Simulation summary

We ran r2SCAN on the (110) surface of NaNO2 [Imm2] and found that its specific surface energy is 0.17 J/m2.
We ran HSE06 on Mg2Sn2AsP3 [C2] and found that its calculated direct band gap is 1.87 eV.
We ran HSEsol on Ge5Te6 [C2/c] and found that its E_f is -0.02 eV per atom.
When Sr2Au2Sn [Immm] is calculated with r2SCAN+rVV10, the density ρ is 8.49 g/cm3, the decomposition energy (negative if stable) is 12 meV per atom, the crystal binding energy relative to isolated atoms is 3.79 eV per atom and the D(EF) is 0.25 per eV per atom.
We ran r2SCAN on CuIn2Se3I [Cm] and found that its density ρ is 5.37 g/cm3, its decomposition energy (negative if stable) is 26 meV per atom and its crystal binding energy relative to isolated atoms is 3.09 eV per atom.
When the (201) surface of CaPd2As [Pnma] is calculated with r2SCAN, the specific surface energy is 0.85 J/m2.
We ran Boltzmann equation in r2SCAN+U on Ni2Ge3O8 [C2/m] and found that its proportion of κ_lat due to intermode phonon tunnelling at 300 K (Boltzmann transport, r²SCAN+U) is 2.11 % and its mean fractional linewidth ⟨Γ/ω⟩ at T = 300 K from the r2SCAN+U phonon Boltzmann equation is 1.36 %.
We ran HSE06 on bixbyite In2O3 and found that its calculated bandgap energy is 2.65 eV. When it is measured, the band gap is 2.6 eV (cubic, indirect, forbidden).
We ran r2SCAN+rVV10 on GaAl3P4 [P-43m] and found that its B0 is 91 GPa.
When Cu2CdSiTe2Se2 [Fmm2] is calculated with r2SCAN, the electron-phonon coupling strength calculated with r2SCAN at a hole concentration of 0.05 per atom is 0.201, the r2SCAN logarithmically averaged phonon energy ħω_log at a doping of 0.05 holes per atom is 9.9 meV, the r2SCAN superconducting transition temperature from anisotropic theory with 0.05 holes per atom is 0.0 K and the r2SCAN-calculated critical temperature for superconductivity at a hole doping level of 0.05 per atom is 0.0 K.
When LiCl [P63mc] is calculated with HSE06, the net magnetic moment μ is 0.00 μ_B/atom.
We ran phonons at Γ and the response to a field (r2SCAN+rVV10) on BiInSe3 [P21/m] and found that its static dielectric constant used in AMSET is 40.1 and its polar phonon effective energy ħω_eff is 20 meV.